First-principles data

According to r2SCAN+rVV10, wurtzite ZnO, 180° domain wall, (314̄0) wall plane (an IDB* with a kink every 3½ cells, whose step moves those kinks, at -3% biaxial strain across the polar axis) (remark: this method missed its lab check) has an expansion across the wall of 9 pm. According to r2SCAN+rVV10, wurtzite GaN, 180° domain wall, (101̄0) wall plane (the zigzag inversion boundary IDB*, at -1% biaxial strain across the polar axis) (remark: this method missed its lab check) has an expansion across the wall of 4 pm. At the r2SCAN+rVV10 level, wurtzite GaP, 180° domain wall, (314̄0) wall plane (an IDB* with a kink every 3½ cells, whose step moves those kinks) (remark: this method missed its lab check) shows an expansion across the wall of 8 pm. According to r2SCAN+rVV10, wurtzite CuBr, 180° domain wall, (213̄0) wall plane (an IDB* with a kink every 2½ cells, whose step moves those kinks, at +3% biaxial strain across the polar axis) (remark: this method missed its lab check) has an expansion across the wall of -4 pm. At the r2SCAN+rVV10 level, wurtzite ZnS, 180° domain wall, (101̄0) wall plane (the zigzag inversion boundary IDB*, at -2% biaxial strain across the polar axis) (remark: this method missed its lab check) shows an expansion across the wall of 7 pm. At the r2SCAN+rVV10 level, wurtzite MgTe, 180° domain wall, (101̄0) wall plane (the zigzag inversion boundary IDB*, at -3% biaxial strain across the polar axis) (remark: this method missed its lab check) shows an expansion across the wall of 7 pm. According to r2SCAN+rVV10, wurtzite BN, 180° domain wall, (101̄0) wall plane (the zigzag inversion boundary IDB*, at -4% biaxial strain across the polar axis) (remark: this method missed its lab check) has an expansion across the wall of 1 pm.